Calculated properties

## ilmenite NaBiO3 [R-3, rhombohedral], at 600 K
r2SCAN meta-GGA results
lattice thermal conductivity κL: 2.5 W m-1 K-1
κL (isotopically pure): 2.5 W m-1 K-1
κph with boundary scattering for 100 nm grains: 2.0 W m-1 K-1
phononic thermal diffusivity: 0.91 mm²/s
volumetric specific heat at constant volume: 2.73 MJ/(m³ K)
anharmonic phonon line width in % of frequency (heat-capacity-weighted average): 5.0